DFT results

r2SCAN meta-GGA run on Ni₅Sr [Pnma, #62] finished: calculated density = 7.02 g/cm^3, energy above the convex hull of competing phases = 51 meV per atom, cohesion energy = 4.15 eV per atom, total DOS at the Fermi energy = 0.93 per eV per atom
r2SCAN meta-GGA run on Ca₂LaN₅Ti₂ [I4/mmm, #139] finished: modulus of rigidity = 51.4 GPa, Young's modulus of elasticity = 138 GPa